First-principles data

Within revPBE, orthorhombic Co2Si is found to have a net spin moment of 0.26 Bohr magnetons per atom.

AlSc2 in P63/mmc, hexagonal was studied in LDA, where its net spin moment equals 0.00 Bohr magnetons per atom.